Simulation summary

[HSE06 hybrid DFT] O vacancy near the interface of SiO2 on Si3N4 (model 2), at a depth of 5.4 Å in amorphous SiO2 from interface 1, 2-fold coordinated by Si, EF = E_VBM of a-Si3N4, relative to molecular O2 (remark: one site in one model; the carrier is trapped on other atoms nearby; its rebonding leaves an atom further out short of a bond; not checked against measurements): E_form(q = +1) = 5.42 eV
[harmonic transition-state theory on RPBE//rev-vdW-DF2] the reaction AlH(N(CH3)2)* → AlH* + N(CH3)2* on Al-terminated D023-ZrAl3(110): log₁₀ of the forward rate constant kf (s⁻¹) at 200 °C = 6.6, log₁₀ of the forward rate constant kf (s⁻¹) at 300 °C = 7.9, log₁₀ of the forward rate constant kf (s⁻¹) at 400 °C = 8.7, log₁₀(k_−1/s⁻¹), reverse step, per site with θ = 1 for each reacting adsorbate, T = 300 °C = 6.7
[HSE06 ΔSCF] Si3N4 on the polar planes of GaN, N atom (bonded to 4 Ga at 1.94 to 1.99 Å; 3.1 Å from the defect's centre; 6.0 Å into the GaN from the interface at the N face (000-1) of GaN) at an N vacancy (charge 0; spin moment 1 μB; 6.0 Å into the GaN from the interface at the N face (000-1) of GaN) in a stack (remark: atoms' shifts narrowly missed their lab check; one small model of the interface; the mean of any spin-split line): N 1s BE shift vs. the same atom without the defect = 0.00 eV
[RPBE//r²SCAN+rVV10] (10-10) face of beta-Si3N4 carrying 4.5 NH2 and 4.5 NH groups per square nanometer, etch step (*N)2SiF2 + H2O(g) → (*N)SiF2(OH) + *NH (H2O breaking the Si-N back bond; once the site has reacted with 1 HF), supercell cross-section 1.32 nm² (remark: not checked against measurements; other bonds change too): energy of reaction from isolated reactants to product at the most favorable site sampled = -0.26 eV
[r2SCAN meta-GGA] amorphous 3:2:1 indium-gallium-zinc oxide, Zn atom (bonded to 5 O; 3.56 Å from the defect) at interstitial H (charge +1; as a hydroxyl; nearest metals Ga at 2.5 Å, In at 2.6 Å, In at 2.8 Å, In at 3.1 Å and In at 3.3 Å) (remark: not checked against measurements; a learned potential made the glass; without the cell's charged background, about 0.2 eV higher per unit of positive charge; with the core hole its sign may differ): Zn 1s binding energy shift in the initial-state approximation, relative to the Zn mean in the pristine film = -0.04 eV, initial-state Zn 1s core-level binding energy shift relative to the same atom in the defect-free structure = 0.01 eV
[DFT (PBEsol)] α-cristobalite SiO2(101) with 4.9 single silanols per nm², band of the Si-O stretch of OH bonded to Mo and Si (one mode per cell) at the reacting site after the step O-MoOCl3* + H → O-MoOCl2* + HCl (earlier: MoOCl4 binds at O-H and loses Cl as HCl), 1.6 nm² cell (remark: the product may have lower forms): average bond length for the stretching mode = 1.678 Å
[HSE06 ΔSCF on r²SCAN+rVV10 geometries] hydroxylated alpha-phase Al2O3 (0001) with 15.3 × 10¹⁴ bridging OH groups per cm², Sn atom (bonded to 2 Cl, and to O of the surface) of intact adsorbed SnCl2, adsorbate coverage of 0.73 per nm² (remark: not checked against measurements): ΔEB(Sn 3d5/2) relative to Sn bound to 2 Cl in SnCl2(g) = -3.35 eV
[PBE0-D3(BJ)//ωB97X-D3(BJ)] gas-phase abstraction by CH3 from Sb(N(CH3)2)3, giving Sb(CH3NCH2)(N(CH3)2)2 + CH4 (remark: the same calculation in ωB97M-V missed its lab check on activation energies): ΔH‡(298 K) relative to separated reactants on the doublet surface = 15.9 kJ mol⁻¹
[transition-state theory on r²SCAN+rVV10 with PBEsol's prefactor] one adsorbed Ni atom on an Mo(100) substrate (remark: this method missed its lab check on barriers; probably depends on the cell's size; the slab's magnetism may be an artefact; the prefactor is assumed, and may be tenfold off): rate per path of the adatom exchange mechanism with a surface-layer atom at 25 °C = 3.6e-08 s⁻¹, rate per path of the adatom exchange mechanism with a surface-layer atom at 100 °C = 0.00038 s⁻¹, rate per path of the adatom exchange mechanism with a surface-layer atom at 250 °C = 14 s⁻¹, rate per path of the adatom exchange mechanism with a surface-layer atom at 400 °C = 5000 s⁻¹
[HSE06 ΔSCF on r²SCAN geometries] m-hafnium oxide, Mg replacing Hf neighboring Zr replacing Hf, charge -2, atom: Mg with 7 O at 2.02 to 2.50 Å, part of the defect (remark: such values missed their lab check, which had only other elements; the frozen core may make Mg's shifts 10 to 20% too large): Mg 2p XPS chemical shift vs. Mg on the Hf site (q = -2) = 0.04 eV
[r2SCAN meta-GGA] GaSb in F-43m, Be on Ga's site at the Ga core of the 30° Shockley partial, Burgers vector 1/6⟨112⟩, line along ⟨110⟩, glide plane (111), core structure: glide set, with its core atoms paired along the line, one defect per 17.3 Å of line: nearest-neighbor distance of Be in bulk, q = -1 = 2.48 Å, Löwdin atomic charge on Be in the bulk (q = -1) = 1.29 e
[r²SCAN+rVV10] In2SSe (GaSe structure) bilayer, AbbA BccB, layers ordered Se-In-In-S then S-In-In-Se going up, stacking notation starts at the bottom, capitals mark anions (remark: not checked against measurements): VBM relative to the vacuum level above (at 0.11 of the way from Γ to K) = -6.056 eV, layer-resolved VBM weight (layer 1, numbered bottom to top) = 53 %, layer-resolved VBM weight (layer 2, numbered bottom to top) = 47 %, conduction band minimum at Γ relative to the top vacuum level = -4.366 eV, share of the CBM partial charge density in layer 1 from the bottom = 45 %, share of the CBM partial charge density in layer 2 from the bottom = 55 %
[harmonic transition-state theory on optB88-vdW//rev-vdW-DF2] elementary step Si3H8* → SiH3SiH2SiH2* + H* on the Si termination of Mo3Si(110) at 8.9 nm⁻² Cl precoverage, cell cross-section 1.35 nm^2 (remark: the same calculation in rev-vdW-DF2 missed its lab check on clean surfaces' barriers; the barrier may be too high, as the path starts above the reactants' lowest state; the saddle has no imaginary mode on a rigid slab; the layer rearranges into a higher form than its reference, and a lower one may exist; the barrier may be too low, as DFT didn't follow the whole path): log₁₀ of the forward rate constant kf (s⁻¹) at 200 °C = -7.4, log₁₀ of the forward rate constant kf (s⁻¹) at 300 °C = -4.2, log₁₀ of the forward rate constant kf (s⁻¹) at 400 °C = -2.0, log10 of the unblocked reaction probability per gas-surface encounter at 300 °C (no blocking by the layer) = -16.7
[transition-state theory with Eckart tunneling on PW6B95-D3(BJ)//ωB97X-D3(BJ)] gas-phase reaction of AlH(CH3)2 with (CH3)3CNH2 to form Al((CH3)3CNH)(CH3)2 by proton transfer and H2 elimination (remark: the same calculation in ωB97M-V missed its lab check on rates): log10 rate constant (cm3 molecule-1 s-1, 100 °C, high-P limit) = -15.7, log10 rate constant (cm3 molecule-1 s-1, 200 °C, high-P limit) = -15.6, log10 rate constant (cm3 molecule-1 s-1, 300 °C, high-P limit) = -15.5, log10 rate constant (cm3 molecule-1 s-1, 400 °C, high-P limit) = -15.4
[r2SCAN meta-GGA] ZrC (zirconium carbide) in #225, Ti replacing Zr, chemical potentials bounded by the elemental phases or spontaneous vacancy formation, competing compounds not considered (remark: not checked against measurements): defect formation energy of dissolved Ti, Zr-rich chemical potentials, bulk Ti reference = -0.36 eV, defect formation energy of dissolved Ti, C-rich chemical potentials, bulk Ti reference = -1.51 eV
[LC-ωPBE-D3(BJ)/SMD//B3LYP-D4] Si-N bond breaking by H2O (aqueous, Si3N4 cluster model Si(NH2)3-NH2), no further explicit waters, etchant at 1 mol/L, associative path (remark: this method missed its lab check; ωB97M-V's Si-N barriers are far below those from measured etch rates): ΔG‡ at 25 °C (maximum rise in G from the reactants or any prior minimum) = 99.3 kJ mol⁻¹, log10 of the Eyring rate constant per bond (s⁻¹) in pure water at 25 °C = -4.6
[r²SCAN+rVV10] vacuum-separated Hf0.5Zr0.5O2 (100) slab containing 6 cation planes and constructed from the antipolar orthorhombic structure (space group Pbca), hkl relative to a 10.0 Å × 5.2 Å × 5.1 Å cell, alternating Hf and Zr cation planes, each surface covered with 2 HCl per 27 Å² cell (remark: not checked against measurements; the bare film is only metastable; sensitive to the arrangement of H): IE shift vs. bare film (from bulk Ev, avg. of both faces) = 1.02 eV
[r²SCAN+rVV10] perovskite cell of 8 SrTiO3 units with co-substitution of 2 Sr by Ca and 2 Ti by Hf, single SQS, relaxed to zero stress (remark: not checked against measurements; the perovskite cell's tilts and polarity may come from its cation order): total energy minus the combined energy of 0.75 SrTiO3 and 0.25 CaHfO3, each in the perovskite structure = 106.4 meV per formula unit
[r2SCAN meta-GGA] indium gallium oxide (amorphous, 3 In per 1 Ga), In atom (bonded to 6 O at 2.12 to 2.19 Å), quenched sample no. 8, free of defects (remark: such values missed their lab check, which had only other elements; a learned potential made the glass; the sign means little, as η is near 1): C_Q(¹¹⁵In) = 85 MHz, quadrupole asymmetry parameter η = 0.94
[r2SCAN meta-GGA] amorphous In-Ga-Zn oxide (In:Ga:Zn = 5:1:6), Zn atom (bonded to 4 O; 3.88 Å from the defect) at an O vacancy (charge 0; the missing O was bonded to 2 In and 2 Zn; nearest metals In at 1.7 Å, Zn at 1.7 Å, In at 2.4 Å, Zn at 2.7 Å and Zn at 3.1 Å) (remark: not checked against measurements; a learned potential made the glass; with the core hole its sign may differ): Zn 1s binding energy shift in the initial-state approximation, relative to the Zn mean in the pristine film = 0.08 eV, initial-state Zn 1s core-level binding energy shift relative to the same atom in the defect-free structure = -0.14 eV
[r²SCAN+rVV10] H–Ge(100)(2×1) with one Ge–H bond per dimer atom, Cl atom (bonded to Ge of the surface; one of 2 alike) of reacted Cl2 (split into 2 × Cl (on Ge)), adsorbate coverage of 0.78 per nm² (remark: other products may be lower): length of the Cl-Ge bond to the substrate = 2.19 Å, Δz above the uppermost heavy atom of the adsorbate-free surface = 1.4 Å
[r²SCAN+rVV10] pristine RuAl(110), surface Ru atom (bonded to 6 Al and 4 Ru, and to O of the adsorbate; level with the adsorbate-free surface's top heavy atom) beside intact adsorbed phenol, adsorbate coverage of 1.00 per nm²: length of the shortest ruthenium–aluminum bond = 2.53 Å, longest Ru–Al bond = 2.65 Å, minimum bond distance r_min(Ru–Ru) = 2.94 Å, maximum Ru–Ru bond length = 3.02 Å, ruthenium–oxygen bond distance to the adsorbate = 2.45 Å
[r²SCAN+rVV10] Zn0.67Mg0.33O (wurtzite), In content 12.5% of cation sites, compensating cation vacancies 6.25% of cation sites, zero external stress, single Zn23Mg16In6O48 SQS cell, concerted ferroelectric switching via layered hexagonal geometry: average volume per cation in the transition-state structure = 23.31 Å³, c/a ratio at the saddle point = 1.318, computed band gap Eg (at the transition state) = 1.57 eV
[PBEsol on r²SCAN+rVV10 geometries] a free-standing (110) film of 6 cation layers cut from tetragonal (P42/nmc) ZrO2, indexed on a 3.6 × 3.6 × 5.2 Å cell, with 2 HF taken up on each face per 26 Å² cell (remark: not checked against measurements; the bare film is only metastable; it may have no barrier to the lower form; only metastable): adsorption energy per HF relative to the bare film (negative if favorable) = -2.290 eV
[BEEF-vdW on rev-vdW-DF2 geometries] bare rutile TiO2(110), ordered monolayer of the carboxylic acid C3H6O2 (R-COOH → RCOO* + H*, R = ethyl, H* on a surface anion), 2.61 molecules/nm², 1 per cell (remark: this kind of calculation missed its lab check; sensitive to the slab's thickness; such changes were mostly too negative): surface-dipole contribution to the work function change on coating (vacuum-level step, no band bending) = -1.53 eV
[HSE06 on r²SCAN geometries] indium gallium oxide (amorphous, 1 In per 5 Ga), H atom (neighbours Ga at 1.58 Å (which has 4 O), Ga at 2.11 Å (4 O); nearest O at 2.34 and 2.39 Å) at interstitial H (charge -1; as H on metal; nearest metals Ga at 1.6 Å, Ga at 2.1 Å, In at 2.9 Å, Ga at 3.0 Å and Ga at 3.0 Å) (remark: such values missed their lab check, which had only other elements; a learned potential made the glass; usually not the lowest form at this charge): ²H QCC (C_Q) = 0.072 MHz, quadrupole asymmetry parameter η = 0.12
[rev-vdW-DF2//r²SCAN+rVV10] (110)-oriented MgF2 surface, ligand transfer F* + HBr → Br* + HF, which hands Br to a top Mg atom (originally bonded to 5 F), 1.58 nm^2 surface supercell (remark: not checked against measurements; the ligand ends on another atom): energy change of reaction, separated reactants to products after desorption = 0.48 eV
[r²SCAN+rVV10] otherwise bare ZrN(100) slab with adsorbed methanol, intact molecule, surface coverage 0.73 nm^-2 (remark: the program warned about an electronic state): adsorption-induced deformation energy of the surface = 0.03 eV, deformation energy of the adsorbate = 0.02 eV, interaction energy of the strained adsorbate and surface in the distortion/interaction analysis = -0.98 eV, non-local dispersion part of the adsorption energy = -0.21 eV, ΔE_ZPE on adsorption = 0.05 eV, highest harmonic ν̃ of the adsorbate = 3621 cm^-1
[r²SCAN + dilute-defect thermodynamics] Al3Sc (scandium trialuminide) in #221, single additional Sc atom, on an Al site, having kicked out the Al atom (remark: not checked against measurements; may not be converged with the cell's size): effective defect formation energy in the stoichiometric compound at low temperature = 4.56 eV
[r²SCAN ΔSCF on r²SCAN+rVV10 geometries] hydroxylated wurtzite ZnO(0001) (5.6 bridging OH/nm²), N atom (in C6H16NSi; bonded to 2 C and Si) of reacted SiH3(NiPr2) (split into C6H16NSi (on O) and H (on Zn)), adsorbate coverage of 0.92 per nm² (remark: not checked against measurements; the slab has an unscreened polarization field; other products may be lower): N 1s core-level shift with respect to gaseous SiH3(NiPr2) (its N bound to 2 C and Si) = -2.04 eV, initial-state N 1s CLS vs. N bonded to 2 C and Si in gas-phase SiH3(NiPr2) = -0.95 eV, final-state (screening) contribution to the N 1s core-level shift relative to N bonded to 2 C and Si in gaseous SiH3(NiPr2) = -1.09 eV
[ωB97M-V/SMD//B3LYP-D4 with no outer waters] [Au(C2HO4)(H2O)] in water, linear, singlet, ligand bound by 1 carboxyl O, protonated at carboxyl O; ligand, in any protonation state: oxalate: Au partial atomic charge (IAO) = 0.56 e, intrinsic atomic orbital charge on the oxalate ligand = -0.75 e, net charge on the water ligand from IAO population analysis = 0.19 e, q_IAO(most positive H) = 0.454 e
[binary-encounter-Bethe (BEB) theory on Hartree-Fock orbitals with an ωB97M-V threshold] gaseous CoMe(CO)3, name: tricarbonyl(methyl)cobalt (remark: not checked against measurements; its ionization threshold is unsure; a ground state's spin is unsure): total electron-impact ionization cross section at 8 eV = 0.0334 Å², total electron-impact ionization cross section at 10 eV = 0.224 Å², total electron-impact ionization cross section at 12 eV = 0.620 Å², total electron-impact ionization cross section at 15 eV = 1.43 Å², total electron-impact ionization cross section at 20 eV = 3.29 Å²